Computed values

A neutral Se interstitial (Se$_{i}$) in Mo$_3$VS$_5$Se$_3$ (space group P3m1, trigonal) (36-atom supercell) was studied in r2SCAN+D3(BJ), where its maximum change in position of a host atom equals 1.668 Å.